DFT results

Crystal & System & Functional & Remark & Bader effective charge of the Ge being attacked [e] & Bader charge on the leaving Ge atom [e] & Partial charge (Bader) on the molecule's O [e] & net Bader charge on the transferring H [e] \\
\hline
amorphous GeSe & reaction Ge-Ge + H2O → Ge-OH + H-Ge of one molecule with one Ge-Ge bond, at one 2.56 Å bond picked as typical, with the attacked Ge bonded to 1 Se and 2 Ge, and the leaving Ge to 1 Se and 3 Ge at angles of 98°, 128° and 132° to the bond, at the transition state & r2SCAN+rVV10 & a learned potential made the glass; the attacked bond doesn't fully break & 0.70 & 0.36 & -1.19 & 0.14 \\